Ti4Ir3PtGe4 (P-43m) by PBEsol+DMFT -> computed band gap E_g 0.0 eV
barium zinc oxide (#63) by N12-SX -> computed band gap E_g 4.0 eV
Ba₂GeSe₄ (#40) by WC -> computed band gap E_g 1.8 eV
HfZrSi2O8 (I-4) by hybrid DFT (HSE06) -> computed band gap E_g 6.1 eV
Nb-Rh-Zn compound NbRh₂Zn (#69) by hybrid DFT (HSE06) -> computed band gap E_g 0.0 eV
Cu2AgAlS4 (I-42m) by hybrid DFT (HSE06) -> computed band gap E_g 0.0 eV
IrNiSn4 (P4/mmm), on the lattice of CoNiSn4 by hybrid DFT (HSE06) -> computed band gap E_g 0.0 eV
BaLu2O4 (Cmcm) by hybrid DFT (HSE06) -> computed band gap E_g 4.4 eV